First-principles data

GGA-PBEsol predicts that Ta at the Σ9 (114)[1-10] symmetric tilt grain boundary in fcc Cu (one solute atom per 1.08 nm²) (remark: only its sign in r2SCAN was checked against measurements) has a change in Griffith work of interfacial separation per solute atom (Rice-Wang, negative if embrittling), solute kept at the site where cleavage finds it of 0.58 eV. HSE06 ΔSCF on r²SCAN+rVV10 geometries gives a surface O atom (bonded to H and 3 Mg, and to C of the adsorbate; donating an H bond to O; 0.3 Å above the adsorbate-free surface's top heavy atom) beside intact adsorbed CF2 on hydroxylated MgO(111) (13.1 bridging OH/nm²) (surface concentration Γ = 1.09 nm⁻²) (remark: its lab check passed, but had no case like this; at best metastable, as a reacted form is lower) an O 1s BE (vs. E_vac of the adsorbate-free surface, one-point calibration to experiment) of 535.96 eV and an O 1s core-level shift with respect to the substrate line of 3.87 eV. harmonic transition-state theory on optB88-vdW//rev-vdW-DF2 gives (CH3)3CNH2* → CH3C(CH2)(CH3)NH2* + H* on Mo(110) precovered with 10.7 CO/nm² (in-plane cell area 1.12 nm²) (remark: the same calculation in rev-vdW-DF2 missed its lab check on clean surfaces' barriers; may be too fast, as any rise to the separated fragments isn't counted) a log10 of the forward rate coefficient in s⁻¹ at 200 °C of 0.0, a log10 of the forward rate coefficient in s⁻¹ at 300 °C of 1.6 and a log10 of the forward rate coefficient in s⁻¹ at 400 °C of 2.8. ωB97M-V/SMD//B3LYP-D4 gives the oxidation of the Ga–Sb bond in the GaSb cluster model GaCl2(H2O)-SbH2 by Br2 in aqueous solution (microsolvated by 3 additional H2O, c(etchant) = 1 mol/L, oxidation in multiple steps) (remark: this method missed its lab check; the change with temperature is unreliable; a deeper minimum may come first, from which it would be higher; rough, as its top isn't a saddle; the metal has fewer neighbors than in many solids, so may react far more easily than its film; the metal may hold too few waters; ωB97M-V's barriers on metals are below measured ones) a Δ‡G at 80 °C (greatest increase from the reactants or any preceding local minimum) of 18.2 kJ/mol and a log10(k_Eyring/s⁻¹) per bond at 80 °C with 1 mol/L etchant of 10.2. r²SCAN predicts that the 11 non-hydroxyl O atoms (those within 4 Å of the defect) at interstitial H (charge +1; as a hydroxyl; nearest metals Ga at 2.4 Å, In at 2.6 Å, In at 2.7 Å, In at 2.9 Å and Ga at 3.1 Å) in amorphous indium gallium oxide with an atomic In:Ga ratio of 1:2 (remark: not checked against measurements; a learned potential made the glass; without the cell's charged background, about 0.2 eV higher per unit of positive charge) has an average initial-state O 1s core-level binding energy shift relative to the same atoms in the defect-free structure of 0.10 eV. RPBE//rev-vdW-DF2 gives the reaction Rh(hfac)(CO)2* → Rh(CO)2* + hfac* on Rh(111) precovered with 2.5 I per nm² (1.57 nm² cell, hfac: hexafluoroacetylacetonate) (remark: the barrier may be too high, as the path starts above the reactants' lowest state) a transition-state level on the energy profile, with the gas-phase reactant as zero of 0.88 eV. HSE06 on r²SCAN geometries predicts that zinc-doped AlSb (F-43m) with a dopant concentration of 5.4×10²⁰ atoms/cm³ (3.12% of the aluminum replaced) (neutral dopants in a periodic supercell, lattice constants fixed at the undoped r2SCAN+rVV10 values, without SOC) (remark: not checked against measurements) has an energy of the L valley above the CBM (undoped) of 0.191 eV, a Δ(EL − Ec) of the L conduction valley on doping of -0.003 eV, an energy separation of the Γ valley from the lowest conduction band minimum in the undoped crystal of 0.527 eV and a dopant-induced change in the offset of the zone-center conduction valley from the band edge of -0.006 eV. HSE06 gives a C dangling bond (backed by three Si) with added SH near the interface of Al2O3 on 4H-SiC(0001) (1.1 Å inside 4H-SiC from interface 2, Al2O3/4H-SiC on the (000-1) C face) (remark: one site in one model; the site was built around H, so may be tight; a lower structure may be missing; the passivant also bonds to other atoms; a nearby site is lower; a lower state of another sort isn't counted; its depth differs with its charge; not checked against measurements) a passivation reaction energy (negative if exothermic) exchanging atoms with orthorhombic S8 and H2 molecules (Fermi level at mid-gap of 4H-SiC) of 1.80 eV and a defect passivation reaction energy from H2S evolving 1/2 H2, exothermic negative, EF at midgap of 4H-SiC of 2.23 eV. r²SCAN predicts that V_O defect in amorphous In-Sn oxide, In/Sn = 5/1 (Fermi energy at EC, chemical potential set by ½O2) (remark: a learned potential made the glass; not checked against measurements; some of its traps are shallow in r2SCAN, and may ionise in a larger cell; at some sites another trap is over 1 eV lower) has a formation energy spread (1σ) over sites at charge 0 of 0.83 eV. PBEsol ΔSCF on r²SCAN+rVV10 geometries gives a C atom (bonded to H and C, and to Hf of the surface) of intact adsorbed C2H2 on hydroxylated monoclinic HfO2(-111), with 2.3 terminal OH and 2.3 bridging OH per nm² (coverage 0.76 per nm²) (remark: not checked against measurements; a bond of the surface opens) a C 1s binding energy shift relative to the C atom bonded to H and C in gas-phase C2H2 of -3.64 eV. r²SCAN + one-dimensional multiphonon theory with HSE06 coupling gives a H–C defect pair (H_i–C_Si) in alpha-quartz silica (M_tot = 0 μ_B at q = +1, M_tot = 1 μ_B at q = 0, metastable state at q = +1) (remark: it has rearranged away from the named sites; one charge is never the lowest (negative U); one vibration describes it poorly; such values missed their lab check badly, and real capture can be far faster) a direct multiphonon-emission cross section for valence-band hole capture at 300 K, q = 0 of 1.1e-18 cm². r²SCAN gives interstitial H next to interstitial H in rhombohedral LaAlO3 [R-3c] (charge 0, Ci symmetry, atom: the other of the defect's two H, with 1 H and 2 La as neighbours) an Einstein frequency along the stiffest axis (all other atoms fixed) of 2846 1/cm, a ν̃_E (intermediate-stiffness axis, all other atoms fixed) of 1596 1/cm and an Einstein wavenumber along the softest principal axis (all other atoms fixed) of 836 1/cm. DD-r²SCAN gives a W vacancy (VW) in tungstenite (tungsten disulfide) [P6_3/mmc] (μ_tot(q = 0) = 0 μB, μ_tot(q = -1) = 1 μB) (remark: such values missed their lab check) a vertical luminescence energy for conduction-band electron capture, initial defect charge 0 of 1.17 eV, a vertical photoionization energy for electron emission from charge state -1 of 1.32 eV, a classical (Franck-Condon) emission energy for radiative hole capture at charge -1 of 0.19 eV and a vertical optical transition energy for hole ionization at q = 0 of 0.33 eV. HISS gives a vacant O site near the interface of SiO2 on both polar faces of GaN (1.1 Å into the amorphous SiO2 from interface 2, the N face, (000-1), of GaN against SiO2, total charge 0, reaction: Si-Si + H2O → Si-OH + H-Si) (remark: one path at one site in one model; the bonds that change differ from those named; not checked against measurements) an EIS relative to neutral site + H2O(g) of -0.23 eV, an ETS − E(site⁰) − E(H2O, gas) of 2.04 eV and a FS energy referenced to the separated reactants, neutral site and gas-phase H2O of 0.03 eV. DD-PBE0 on HSE06 geometries gives Os incorporated on the Zr sublattice (OsZr) in monoclinic zirconia [P2_1/c] (charge +2, spin 1, about C1 symmetry, nucleus: Os with 7 O at 1.88 to 2.10 Å, part of the defect and with the most spin) (remark: transition-metal guests' couplings missed their lab check; much of the isotropic part may be the PAW potential's error; the PAW potential made test molecules' isotropic parts too large; the orbital term is left out, and may be large; the isotropic part lacks core polarization) an isotropic hyperfine interaction constant for the osmium-189 nucleus of -318 MHz. transition-state theory with Eckart tunneling on PBE0-D3(BJ)//ωB97X-D3(BJ) gives the gas-phase ligand exchange CrO2Cl2 + SiH2Cl2 → CrH(O)2Cl + SiHCl3 (remark: not checked against measurements) a decadic logarithm of the reaction rate constant in cm³ per molecule per second at 100 °C in the high-pressure limit of -28.0, a decadic logarithm of the reaction rate constant in cm³ per molecule per second at 200 °C in the high-pressure limit of -25.3, a decadic logarithm of the reaction rate constant in cm³ per molecule per second at 300 °C in the high-pressure limit of -23.5 and a decadic logarithm of the reaction rate constant in cm³ per molecule per second at 400 °C in the high-pressure limit of -22.2.